Simulation summary

compound	symmetry	method	highest long-lived on-site d-electron moment in the paramagnetic (PM) phase [Bohr magnetons]	largest instantaneous d-shell moment m_inst [Bohr magnetons]	QP mass enhancement
rhombohedral Al3FeZr2	R-3m, rhombohedral	PBEsol+DMFT	1.123	2.037	1.545